Se2 Yb1 [P4/nmm] by DFT-r2SCAN => site moments (Yb) 0.53 μB
Ce1 O6 Pu1 Sr2 [P21/c] by DFT-r2SCAN => site moments (Ce) 0.06 μB, site moments (Pu) 3.52 μB
Sc2CrCo3 [P63/mmc] by DFT-r2SCAN => site moments (Co) 1.54 μB
Al3 Co1 Y10 [P63/mmc] by DFT-r2SCAN => site moments (Co) -0.70 μB
Ge1 Rb1 Se3 V1 [P21/m] by r2SCAN+rVV10 => site moments (V) 1.86 μB
Eu1 Fr1 Mn1 Se3 [Cmcm] by r2SCAN+rVV10 => site moments (Eu) 6.52 μB, site moments (Mn) 4.08 μB
Cu1 K2 N6 O12 Pb1 [Fmmm] by DFT-r2SCAN => site moments (Cu) 0.54 μB
Ir1 Ni3 Pt4 [I4/mmm] by DFT-r2SCAN => site moments (Ir) 0.18 μB, site moments (Pt) 0.25 μB
Ce2 Cs1 S6 [Immm] by r2SCAN+rVV10 => site moments (Ce) 0.54 μB
Fe2Al [I4/mmm] by DFT-r2SCAN => site moments (Fe) 2.61 μB, site moments (Al) -0.11 μB
Cl6 Hg1 Tl2 U1 [P1] by r2SCAN+U => site moments (U) 1.87 μB
In1 La1 Y14 [Amm2] by DFT-r2SCAN => site moments (In) 0.05 μB
Ca8Mg2Ga [C2/m] by DFT-r2SCAN => site moments (Mg) 0.06 μB, site moments (Ga) 0.09 μB
Cl6 Na2 Np1 Tl1 [R3] by r2SCAN+rVV10 => site moments (Np) 3.69 μB
Cr1 Fe4 V5 [P4/mmm] by DFT-r2SCAN => site moments (Cr) 1.86 μB
Tl3VF6 [R-3m] by r2SCAN+U => site moments (V) 1.54 μB
Sr2PdCmO6 [P21/c] by DFT-r2SCAN => site moments (Pd) 0.10 μB, site moments (Cm) 5.56 μB
Br6 Li1 Pb1 Pu1 [P-31c] by r2SCAN+U => site moments (Pu) 4.81 μB
inverse Heusler Fe2RuGe by DFT-r2SCAN => site moments (Ru) 0.37 μB, site moments (Ge) -0.05 μB
Br6 Fr2 V1 [I4/mmm] by r2SCAN+U+rVV10 => site moments (V) 1.09 μB
Ga1 Y3 [I-4] by DFT-r2SCAN => site moments (Ga) -0.05 μB
C5H11GdO8 [P21/m] by r2SCAN+rVV10 => site moments (Gd) 6.88 μB
Fe2 La1 Si1 [R3m] by DFT-r2SCAN => site moments (La) -0.26 μB, site moments (Si) -0.04 μB
Cl8 Cs1 Np1 Pb2 [P-1] by r2SCAN+U => site moments (Np) 3.70 μB
Cl6 K1 Li1 Pa1 [P-31c] by r2SCAN+rVV10 => site moments (Pa) 0.93 μB
Na2MgMn2O6 [C2/m] by r2SCAN+U => site moments (Mn) 2.67 μB
Pd2PtAu [R3m] by DFT-r2SCAN => site moments (Pt) 0.33 μB
C2 Cs1 Ni1 O6 [C2/c] by r2SCAN+U => site moments (Ni) 1.64 μB
Cr1 O9 Sr3 Ta2 [P-3m1] by r2SCAN+U => site moments (Cr) 2.22 μB, site moments (Ta) -0.14 μB
As1 Cu1 O6 Pd1 [P-31c] by DFT-r2SCAN => site moments (Cu) 0.91 μB, site moments (Pd) 0.10 μB, site moments (O) 0.15 μB
Cs1 Hg1 Pu1 S3 [Cmcm] by r2SCAN+rVV10 => site moments (Pu) 4.77 μB
Br2 Ce1 [R3m] by r2SCAN+rVV10 => site moments (Ce) 1.37 μB